{"formula": "LiVP2O7 (lithium vanadium pyrophosphate)", "sg": "P2_1", "case": "(1 1 -1) facet", "xc": "r2SCAN+rVV10", "remark": "may be polar", "γ_surf [J m-2]": 1.12}
{"formula": "BeCdTe2(1 1 0) surface", "sg": "I-42d", "xc": "DFT-r2SCAN", "γ_surf [J m-2]": 0.33}
{"formula": "cristobalite-like germanium diselenide(1 0 0) surface", "sg": "I-42d", "xc": "r2SCAN+rVV10", "γ_surf [J m-2]": 0.49}
{"formula": "Zn2Fe3CrO8", "sg": "R-3m", "case": "(11-23) surface", "xc": "r2SCAN+U", "remark": "may be polar", "γ_surf [J m-2]": 1.49}
{"formula": "TaFeCaSrO6(1 1 -2) surface", "sg": "P2_1", "xc": "DFT-r2SCAN", "γ_surf [J m-2]": 1.33}
{"formula": "alpha-strontium metasilicate(1 1 0) surface", "xc": "DFT-r2SCAN", "γ_surf [J m-2]": 0.86}
{"formula": "CaSb3(1 0 0) surface", "sg": "P-1", "xc": "DFT-r2SCAN", "γ_surf [J m-2]": 0.31}
{"formula": "ordered Mg0.5Hg0.5Se(1 1 0) surface", "sg": "I-42d", "xc": "r2SCAN+rVV10", "γ_surf [J m-2]": 0.45}
{"formula": "Ta7Mo5", "sg": "Cmmm", "case": "(130) surface", "xc": "DFT-r2SCAN", "γ_surf [J m-2]": 2.82}
{"formula": "ordered CdSe0.5S0.5(11-20) surface", "sg": "P3m1", "xc": "r2SCAN+rVV10", "γ_surf [J m-2]": 0.47}
{"formula": "Ca2Bi2Se5", "sg": "P-3m1", "case": "(0001) surface", "xc": "DFT-r2SCAN", "γ_surf [J m-2]": 0.04}
{"formula": "Pd6Si(3 1 0) surface", "sg": "Cmcm", "xc": "DFT-r2SCAN", "γ_surf [J m-2]": 1.53}
{"formula": "SnTi3O8(1 0 -1) surface", "sg": "P2", "xc": "r2SCAN+rVV10", "γ_surf [J m-2]": 1.61}
{"formula": "ruarsite (RuAsS)", "sg": "P21/c", "case": "(11-1) surface", "xc": "r2SCAN+rVV10", "remark": "may be polar", "γ_surf [J m-2]": 1.69}
{"formula": "Na2LiAlF6", "sg": "P21/c", "case": "(10-1) surface", "xc": "r2SCAN+rVV10", "γ_surf [J m-2]": 0.72}
{"formula": "Tl2Se5", "sg": "C2/m", "case": "(31-1) surface", "xc": "DFT-r2SCAN", "remark": "perhaps lowered by a distortion", "γ_surf [J m-2]": 0.14}
{"formula": "In2C3N6(10-11) surface", "sg": "R-3c", "xc": "DFT-r2SCAN", "γ_surf [J m-2]": 0.67}
{"formula": "Ti11O18", "sg": "P1", "case": "(101) surface", "xc": "DFT-r2SCAN", "γ_surf [J m-2]": 1.20}
{"formula": "ScCa2O3(01-12) surface", "sg": "P-3m1", "xc": "r2SCAN+rVV10", "γ_surf [J m-2]": 0.92}
{"formula": "Er3TlS", "sg": "Pnma", "case": "(201) surface", "xc": "DFT-r2SCAN", "γ_surf [J m-2]": 1.04}
{"formula": "Sc2N(0001) surface", "sg": "R-3m", "xc": "DFT-PBEsol", "γ_surf [J m-2]": 1.43}
{"formula": "P", "sg": "P-1", "case": "(-111) surface", "xc": "r2SCAN+rVV10", "γ_surf [J m-2]": 0.14}
{"formula": "Ba4TiSn3Si12O36", "sg": "P312", "case": "(0001) surface", "xc": "DFT-r2SCAN", "γ_surf [J m-2]": 1.66}
{"formula": "Pd4LaSb2(3 1 0) surface", "sg": "P4_2/mnm", "xc": "DFT-r2SCAN", "γ_surf [J m-2]": 1.05}
{"formula": "paraelectric lithium tantalate(02-21) surface", "xc": "DFT-r2SCAN", "γ_surf [J m-2]": 1.29}
{"formula": "LiKS(11-24) surface", "sg": "P6_3/mmc", "xc": "DFT-r2SCAN", "γ_surf [J m-2]": 0.48}
{"formula": "Ga2PbTe2Se2(0 0 1) surface", "sg": "Cccm", "xc": "r2SCAN+rVV10", "γ_surf [J m-2]": 0.29}
{"formula": "InSc(1 0 1) surface", "sg": "P4/mmm", "xc": "DFT-r2SCAN", "γ_surf [J m-2]": 1.11}
{"formula": "NbI2Br2", "sg": "Immm", "case": "(031) surface", "xc": "r2SCAN+rVV10", "γ_surf [J m-2]": 0.15}
{"formula": "Ga4Pr3LaO12(1 2 1) surface", "sg": "Pm", "xc": "DFT-r2SCAN", "γ_surf [J m-2]": 1.31}
{"formula": "Zr5In4Al", "sg": "P4/mmm", "case": "(001) surface", "xc": "DFT-r2SCAN", "γ_surf [J m-2]": 1.79}
{"formula": "VTmO3(1 2 1) surface", "sg": "Pnma", "xc": "DFT-r2SCAN", "γ_surf [J m-2]": 1.51}